First-principles data

Crystal & Space group & Case & Method & Remark & Result \\
\hline
Li$_{2}$TeCl$_{6}$ & P$\bar{3}$1m, no. 162 & freestanding sheet, 3 layers thick & vdW-DF3-opt1 & - & electron effective mass 0.95 mₑ \\
In$_{2}$MgSr$_{3}$ & - & (110) slab, roughly 9 Å in thickness, outermost In sites occupied by Cd & r²SCAN & - & work function Φ 2.91 eV \\
Ce$_{2}$MgSi$_{2}$ & P4/mbm, no. 127 & neutral Si$_{Mg}$ center, 30-atom supercell, elemental reference states & MACE-MPA-0 (machine-learned potential) & - & energy of formation 0.14 eV \\
(110)-oriented ordered LiBr$_{0.5}$I$_{0.5}$ surface & I$\bar{4}$2d, no. 122 & film 4.3 angstroms in thickness & r²SCAN & - & E$_{surf}$ 0.16 J/m2 \\
(110)-oriented CdBa$_{2}$P$_{2}$ surface & Cmc2$_{1}$, no. 36 & film 12.9 angstroms in thickness & PBEsol & - & E$_{surf}$ 0.81 J/m2 \\
(010)-oriented Ni$_{5}$Pt$_{6}$Co surface & Cmmm, no. 65 & film 5.7 angstroms in thickness & r²SCAN & - & E$_{surf}$ 2.30 J/m2 \\
Zr$_{3}$GeSi & C2/m, no. 12 & neutral V$_{Zr}$ center (next to 2 Ge and 4 Si), 30-atom simulation cell & rev-vdW-DF2 & - & density of states N(E) averaged over approximately E$_{F}$ ± 0.4 eV 0.728 states/eV per atom \\
cubic double perovskite NbAlSr$_{2}$O$_{6}$ & - & Fe$_{Nb}$ center, 1 out of 4 & r²SCAN & - & cell spin magnetic moment 3 μB; highest spin magnetic moment among all atomic sites 2.545 μB \\
(110)-oriented L10 HgPt surface & - & film 16.8 angstroms in thickness & WC & - & calculated band gap 0.00 eV \\
L10 NiPt & P4/mmm & Ga substituting for Pt, 1 in 16 & PBEsol & - & unit cell dimension a 2.675 angstrom; length of lattice vector c 3.571 angstrom; mean distance between the dopant and its 12 nearest neighbours 2.604 angstrom; change in average atomic volume -0.503 % \\
(11$\bar{2}$0)-oriented CuUGe surface & P$\bar{6}$m2, no. 187 & film 8.2 angstroms in thickness & LDA & - & density of states N(E) averaged over approximately E$_{F}$ ± 0.2 eV 2.935 states/eV per atom; DOS spin polarization near E$_{F}$ 66.48 %; highest spin magnetic moment among all atomic sites 2.026 μB \\
(110)-oriented AuCa$_{2}$Sr surface & P4mm, no. 99 & film 8.0 angstroms in thickness & LDA & - & work function Φ 1.87 eV \\
CdHgSeTe & Pmc21 & - & PET-OMat-S (machine-learned potential) & - & Hill-averaged shear modulus G$_{H}$ 13.40 GPa; E$_{VRH}$ 35.88 GPa; ν$_{H}$ 0.339 \\
La3Al4Si6 & P-3m1 & Ba substituting for La (6-fold site), 1 in 12 & r²SCAN & - & density of states N(E) averaged over approximately E$_{F}$ ± 0.4 eV 0.312 states/eV per atom \\
Ir$_{3}$Ru & Pm$\bar{3}$m, no. 221 & Fe$_{Ir}$ center, 1 out of 24 & HSE06 & doubtful & cell spin magnetic moment 3.455 μB \\
Pt$_{4}$La$_{3}$Ge$_{4}$ & Immm, no. 71 & neutral Pt$_{i}$ center, 33-atom simulation cell & optPBE-vdW & - & density of states N(E) averaged over approximately E$_{F}$ ± 0.4 eV 0.584 states/eV per atom \\